Calculated properties

In-Ga-Zn oxide (amorphous, 2:1:1 metal atomic ratio), O atom (bonded to 3 Ga; 3.37 Å from the defect) at an O vacancy with one H 2.9 Å away (charge -1; as H on metal; the missing O was bonded to 2 In, 1 Ga and 1 Zn; the metals nearest to the vacant site are Ga at 1.6 Å, In at 1.9 Å, Zn at 2.3 Å, In at 2.3 Å and Zn at 3.0 Å); r2SCAN (remark: not checked against measurements; a learned potential made the glass; it may ionize in a larger cell; metals trap two of the electrons, and in HSE06 such forms are almost never as stable as charge +1; without the cell's charged background, about 0.2 eV higher per unit of positive charge; with the core hole its sign may differ); initial-state O 1s binding-energy shift (relative to its element's mean in the defect-free film): 0.01 eV; initial-state O 1s binding-energy shift (relative to the same atom without the defect): -0.11 eV
amorphous SiO2 on (-201) β-Ga2O3, Ga atom (bonded to 1 H at 1.60 Å and 3 O at 1.81 to 1.88 Å; bonded to the added H; 0.6 Å into the β-Ga2O3 from the interface) at interstitial H (charge -1; 1.1 Å into the β-Ga2O3 from the interface) in a stack; HSE06 (remark: one small model of the interface; includes a wider rearrangement of the stack; a lower structure may be missing); intrinsic-atomic-orbital (IAO) charge of Ga (ground state): 0.98 e
magnesium oxide, Li on the Mg site complexed with a Mg vacancy (LiMg–VMg), charge 0, spin 1/2, about C2v symmetry, nucleus: O with 1 O at 1.33 Å, 1 Li at 2.07 Å and 2 Mg at 2.32 Å, with the most spin, mean of 2 alike; PBEsol on HSE06 geometries (remark: the sign means little, as η is near 1); quadrupole coupling eQVzz/h of ¹⁷O: 14.0 MHz
zinc oxide (space group P63mc), wurtzite phase, (10-10) biaxial tension, equal in-plane strains, zero stress normal to the plane; r2SCAN (remark: past the first instability in r2SCAN); mean in-plane true stress (at 14% biaxial strain): 22.3 GPa; mean in-plane true stress (at 15% biaxial strain): 22.2 GPa; mean in-plane true stress (at 16% biaxial strain): 15.7 GPa
amorphous In-Ga-Zn oxide (In:Ga:Zn = 2:3:1), O atom (bonded to 1 In and 2 Ga; 2.75 Å from the defect) at an O vacancy holding one H (charge -1; as H on metal; the missing O was bonded to 2 In, 1 Ga and 1 Zn; nearest metals In at 1.7 Å, Zn at 2.2 Å, Ga at 2.3 Å, In at 3.1 Å and Ga at 3.4 Å); r2SCAN (remark: not checked against measurements; a learned potential made the glass; it may ionize in a larger cell; metals trap two of the electrons, and in HSE06 such forms are almost never as stable as charge +1; without the cell's charged background, about 0.2 eV higher per unit of positive charge; with the core hole its sign may differ); initial-state O 1s binding-energy shift (relative to its element's mean in the defect-free film): -0.19 eV; initial-state O 1s binding-energy shift (relative to the same atom without the defect): 0.33 eV
YAG (YAG) (space group Ia-3d), Be on the Y site (BeY); r2SCAN with HSE06 band edges + a polaron self-interaction correction (remark: the host's gap may be too narrow; the carriers probably lie mostly on the host's atoms; this method missed its lab check); transition level above valence band (0/-1): 2.00 eV; transition level below conduction band (0/-1): 4.25 eV
bare m-HfO2(-111), reaction InMe2* → InMe* + Me* (further dissociation; following InMe3 → InMe2* + Me*; the grafted In is bonded to two O of the surface), 1.31 nm² surface cell; HSE06-D3(BJ)//r2SCAN+rVV10 (remark: not checked against measurements); activation barrier: 1.21 eV; reverse barrier: 0.02 eV
Si(001)–Si4O5N2 interface, Si atom (bonded to 2 O at 1.62 to 1.66 Å and 1 N at 1.73 Å; 1.4 Å from the defect's centre; 4.9 Å into the amorphous Si4O5N2 from the other interface) at an O vacancy (charge 0; 4.7 Å into the amorphous Si4O5N2 from the interface) in a stack; HSE06 (remark: one small model of the interface); intrinsic-atomic-orbital (IAO) charge of Si (ground state): 1.36 e
gaseous TaCl5(PMe3), name: pentachloro(trimethylphosphine)tantalum; binary-encounter-Bethe (BEB) theory on G0W0 levels//ωB97X-D3(BJ) (remark: not checked against measurements); peak total electron-impact ionization cross section: 35.4 Å²; electron energy at the peak of the ionization cross section: 68 eV
trinickel silicide (space group Pm-3m), S in an interstitial position (S(i)), H2S/H2 atmosphere at 1 bar per gas, in the absence of compound formation; r2SCAN (remark: not checked against measurements; the small cell strains the interstitial, raising its energy); log10 of the solubility in S atoms per host atom (100 °C): -61.7; log10 of the solubility in S atoms per host atom (400 °C): -35.2; log10 of the solubility in S atoms per host atom (800 °C): -22.8
the gas-phase oxidative addition Rh(MeCp) + CH3OH → RhH(CH3O)(MeCp); transition-state theory with Eckart tunneling on PW6B95-D3(BJ)//ωB97X-D3(BJ) (remark: the same calculation in ωB97M-V missed its lab check on rates; needs a change of spin, so may be far slower; another path, which needs no crossing of spins, may set the rate; may be far slower at low pressure); log10 of the rate constant in cm³ molecule⁻¹ s⁻¹ (100 °C, singlet path, high-pressure limit): -16.5; log10 of the rate constant in cm³ molecule⁻¹ s⁻¹ (200 °C, singlet path, high-pressure limit): -16.3; log10 of the rate constant in cm³ molecule⁻¹ s⁻¹ (300 °C, singlet path, high-pressure limit): -16.1; log10 of the rate constant in cm³ molecule⁻¹ s⁻¹ (400 °C, singlet path, high-pressure limit): -16.0
interstitial Sb in amorphous La2O3, Fermi level at the middle of the band gap; PBEsol on r2SCAN geometries (remark: not checked against measurements; a learned potential made the glass; this method may prefer other sites); most stable charge state: 3 e
boron nitride (space group F-43m), O on the N site complexed with a B vacancy (ON–VB), charge 0, spin 1, about C3v symmetry, nucleus: B with 4 N at 1.56 Å, 2.88 Å from the atom with the most spin, mean of 6 alike; HSE06 (remark: in a test radical the isotropic part was over 25% off the all-electron value); principal ¹¹B hyperfine value (smallest in size): -0.23 MHz; principal ¹¹B hyperfine value (middle in size): -1.26 MHz; principal ¹¹B hyperfine value (largest in size): -1.40 MHz; core-polarization part of the isotropic ¹¹B hyperfine coupling: 0.10 MHz
HNMe2 adsorbed on bare tetragonal SrTiO3(001), TiO2-ended, intact molecule, surface coverage 0.83 nm^-2; r2SCAN+rVV10 (remark: the real surface's reconstruction is left out); shortest bond from adsorbate N to surface Ti: 2.21 Å; largest change in C-N bond length on adsorption: 0.017 Å
AuSn (space group P63/mmc), NiAs structure, sheared on the (0001) plane in the [2-1-10] direction, all other stresses zero; RPBE; true shear stress (at 1.4% shear strain): 0.32 GPa; true shear stress (at 3.5% shear strain): 0.77 GPa; true shear stress (at 7% shear strain): 1.44 GPa; true shear stress (at 10.5% shear strain): 2.02 GPa; true shear stress (at 14% shear strain): 2.47 GPa
second saddle point along the path for aqueous-phase Si–N cleavage by OH⁻ in a Si(OH)3–NHSiH3 cluster representing silicon nitride, no further explicit waters, etchant at 1 mol/L, associative path; at this point: Si-N breaks and H transfer; B3LYP-D4/C-PCM; Si-N distance (bond to the leaving group): 2.483 Å; magnitude of the imaginary frequency: 219 cm-1
alpha-aluminum oxide, C on the O site complexed with Zn on the Al site (CO–ZnAl), charge +2, spin 1/2, about C1 symmetry, nucleus: O with 4 Al at 1.83 to 1.98 Å, 2.53 Å from the atom with the most spin; DD-PBE0 on HSE06 geometries; isotropic ¹⁷O hyperfine coupling a: -14.5 MHz; axial ¹⁷O hyperfine coupling b (A∥ = a + 2b): -6.19 MHz; quadrupole coupling eQVzz/h of ¹⁷O: 2.82 MHz; net spin on the atom (in its Voronoi cell): 0.034 electrons
gas-phase dissociative ionization e⁻ + SiF3(NEt2) → SiF3 + NEt2⁺ (rearranged) + 2 e⁻; CCSD(T)//ωB97X-D3(BJ) (remark: not checked against measurements); thermochemical threshold energy at 0 K: 9.70 eV
a-SiO2 terminated by OH at an areal density of 4.1 nm⁻², band of the torsion of OH bonded to Si (one mode per cell) at the reacting site before the step O-H* + SiMe3(NEt2) → O-SiMe2(NEt2)* + CH4, 1.5 nm² supercell; r2SCAN+rVV10 (remark: not checked against measurements; one small patch, and a learned potential made the glass; less sure, as it couples to atoms that were held); infrared intensity (per cell, field normal to the surface): 22 km/mol
the reaction Al(CH3CH(CH2)CH3)(Cp)* → Al(CH3CH(CH2)CH3)* + (Cp)* on Al/Rh-terminated RhAl(110); harmonic transition-state theory on RPBE//rev-vdW-DF2 (remark: an adsorbate's ring lies on the surface, and has nearly left its metal); log10 of the forward rate constant in s⁻¹ (200 °C): 11.7; log10 of the forward rate constant in s⁻¹ (300 °C): 12.0; log10 of the forward rate constant in s⁻¹ (400 °C): 12.3
Ru(MeCp)2 adsorbed on Ru(0001) precovered with 1.3 (MeCp) per nm², 1.59 nm² cell; rev-vdW-DF2; net Bader charge on the adsorbate: -0.07 e; work function change on adsorption: -0.67 eV; highest harmonic wavenumber of the adsorbate: 3146 cm-1
Sb-substituted Si dangling bond back-bonded to two C and one N near the interface between nitrided SiO2 and 4H-SiC(11-20), distance 0.7 Å from interface 2 into 4H-SiC; HSE06 (remark: one site in one model; not checked against measurements); passivation reaction energy (negative if exothermic) exchanging atoms with rhombohedral Sb and Si (Fermi level at mid-gap of 4H-SiC): 0.38 eV
In-Ga-Zn oxide (amorphous, 3:2:1 metal atomic ratio), In atom (bonded to 4 O; 3.84 Å from the defect) at interstitial H (charge -1; as H on metal; nearest metals In at 1.8 Å, In at 2.2 Å, Ga at 3.0 Å, Zn at 3.6 Å and In at 3.7 Å); HSE06 on r2SCAN geometries (remark: such values missed their lab check, which had only other elements; a learned potential made the glass; usually not the lowest form at this charge; includes a lasting rearrangement of the glass); quadrupole coupling C_Q of ¹¹⁵In: -186 MHz
IrAl (space group Pm-3m), Ti on the Ir site (TiIr); r2SCAN (remark: not checked against measurements; the ideal crystal is unstable in this method); solution energy (against bulk Ti and bulk Ir): 1.37 eV
heavily doped AlSb (F-43m) with 3.12% substitution of Al by Ge ([Ge] = 5.4×10²⁰ cm⁻³), ordered neutral dopants, r2SCAN+rVV10 lattice parameters of the pristine host, spin-orbit coupling neglected; LAK on r2SCAN geometries (remark: not checked against measurements); calculated mean energy of the minority-spin impurity band in the gap (above the valence band edge): 1.50 eV; calculated bottom of the minority-spin impurity band in the gap (above the valence band edge): 1.14 eV; calculated top of the minority-spin impurity band in the gap (above the valence band edge): 1.62 eV; filling of the minority-spin impurity band in the gap: 5 %; share on Ge of the minority-spin impurity band in the gap: 20 %; share on Ge's neighbors of the minority-spin impurity band in the gap: 47 %
polar orthorhombic (Pca21) ZrO2 with Mg on 6.25% of the cation sites and compensating vacancies on 3.12% of the O sites, clamped to the polar phase's (111) plane at +2% biaxial strain, in its own lowest orientation, one quasi-random Zr30Mg2O62 cell; r2SCAN+rVV10 (remark: the best-oriented polar phase is strongly distorted); mean Bader charge of Mg: 1.76 e; mean Bader charge of Zr: 2.69 e; mean Bader charge of O: -1.36 e
monoclinic zirconium dioxide, Mn on the Zr site (MnZr), charge +1, spin 2, about C1 symmetry, nucleus: O with 1 Mn at 1.89 Å and 3 Zr at 2.19 to 2.32 Å, 1.89 Å from the atom with the most spin; DD-PBE0 on HSE06 geometries; isotropic ¹⁷O hyperfine coupling a: 2.09 MHz; axial ¹⁷O hyperfine coupling b (A∥ = a + 2b): 3.03 MHz; quadrupole coupling eQVzz/h of ¹⁷O: -4.66 MHz; net spin on the atom (in its Voronoi cell): -0.017 electrons
amorphous Ta2O5 surface bearing 4.7 OH groups per nm², reaction O-Ti(NMe2)3* + H2O → O-Ti(NMe2)2(OH)* + HNMe2 (co-reactant's ligand exchange; following O-H* + Ti(NMe2)4 → O-Ti(NMe2)3* + HNMe2; the grafted Ti is bonded to two O and one OH of the surface), surface cell area 1.27 nm²; rev-vdW-DF2//r2SCAN+rVV10 (remark: not checked against measurements; one patch of a glass that a learned potential made); adsorption energy before reaction (negative if bound): -0.81 eV; reaction energy (from the separated reactants to the separated products, at the best site found): -1.10 eV
HCl adsorbed at 0.5 nm⁻² on hydroxylated bixbyite Y2O3(111) bearing 3.1 bridge-bonded OH per nm², surface unit cell of 1.94 nm²; r2SCAN+rVV10; mean Bader charge (added H bonded to 1 O): 0.56 e; mean H-O bond length (added H bonded to 1 O): 0.964 Å
aqueous [Ce(C4H2O4)(H2O)8]⁺, capped square antiprismatic, doublet, ligand bound by 1 carboxyl O; ligand, in any protonation state: maleate; B3LYP-D4/C-PCM with no outer waters; highest harmonic wavenumber: 3841 cm-1
entrance-channel complex of the gas-phase Sn(CH3)3Cl + Al(CH3)3 → Sn(CH3)4 + Al(CH3)2Cl exchange reaction, calculated as a singlet; PW6B95-D3(BJ)//ωB97X-D3(BJ) (remark: not checked against measurements); enthalpy at 298 K relative to the separated reactants: -50.9 kJ/mol
reaction HCl* → Cl* + H* on Si-terminated MnP-type RhSi(011) (axes b < a < c) precovered with 15.2 F per nm², 1.58 nm² surface supercell; r2SCAN+rVV10//rev-vdW-DF2 (remark: the same calculation in rev-vdW-DF2 missed its lab check on clean surfaces' barriers; the surface itself rearranges; the layer rearranges into a lower form than its reference; an adsorbed state may be short-lived; the layer has a lower arrangement that the search missed; may include a further rebuilding of the surface; the layer is metastable; only an estimate, as no saddle converged; a reactant or product has no intact minimum); reverse activation barrier from the separately adsorbed products: 0.70 eV